Computed values

When the gas-phase reaction CH3N(CH3)CH2CHCH2 → CH3N(CH3)CHCHCH2 + H is calculated with PBE0-D3(BJ) (remark: not checked against measurements), the ΔH<sub>r</sub>(T = 298 K) is 302.1 kJ mol⁻¹ and the ΔS<sub>rxn</sub> (298 K, 1 bar) is 122 J/(mol K). When an ordered monolayer of the carboxylic acid C7H6O2 (R-COOH → RCOO* + H*, R = phenyl, H* on a surface anion) on clean anatase TiO<sub>2</sub>(101) surface (Γ = 3.45 molecules nm⁻², 2/cell) is calculated with rev-vdW-DF2, the mean number of adsorbate–substrate bonds is 1.5 per molecule and the mean d(O_mol–Ti_surf) is 2.02 Å. When an In atom (neighbours O at 2.07, 2.15, 2.21, 2.23, 2.23 and 2.25 Å; nearest metal Zn at 3.02 Å; 4.19 Å from the defect) at interstitial H (charge 0; as H on metal; nearest metals Zn at 1.7 Å, Zn at 2.8 Å, Ga at 2.9 Å, In at 3.2 Å and In at 3.3 Å) in amorphous mixed oxide of indium, gallium and zinc in the atomic proportions 2:1:2 is calculated with r²SCAN (remark: a learned potential made the glass; the structure isn't a minimum in HSE06; this method's Ga and In couplings were 30 to 70% too small in two measured radicals; the isotropic part lacks core polarization; this form is never the stable one in HSE06), the ¹¹⁵In isotropic hyperfine coupling constant is -30.4 MHz, the ¹¹⁵In A-tensor principal value (smallest by absolute value) is -28.3 MHz, the middle eigenvalue of the In-115 hyperfine matrix (ordered by magnitude) is -31.1 MHz and the largest-magnitude eigenvalue of the In-115 hyperfine matrix is -31.7 MHz. We ran r2SCAN+rVV10 on the ligand transfer F* + Hhfac → hfac* + HF, which hands hfac to a top Al atom (originally bonded to 5 F) on amorphous AlF3 (1.39 nm² cell) (remark: one site of one small amorphous model) and found that its ZPE correction to the activation energy from the adsorbed state is -0.05 eV, its change in zero-point energy from the separated reactants to the transition state is -0.06 eV and its ZPE correction to E<sub>ads</sub> before reaction is 0 eV.